Computed values

Crystal; Space group; Method; Result
Hf2AsN; P63/mmc, #194; r2SCAN meta-GGA; "closest Hf–N contact distance 2.30 Å; closest Hf–As contact distance 2.70 Å"
MgIn2Ga3; C2/c, #15; r2SCAN meta-GGA; "nearest-neighbour spacing d(Ga–Ga) 2.75 Å; closest In–Ga contact distance 2.90 Å; closest Mg–Ga contact distance 2.94 Å"
Mg8NiZn2; C2/m, #12; r2SCAN meta-GGA; "closest Mg–Ni contact distance 2.59 Å; closest Mg–Zn contact distance 2.77 Å"
Y4Rh2Pd; R-3m, #166; r2SCAN meta-GGA; "closest Y–Rh contact distance 2.94 Å; closest Y–Pd contact distance 2.98 Å"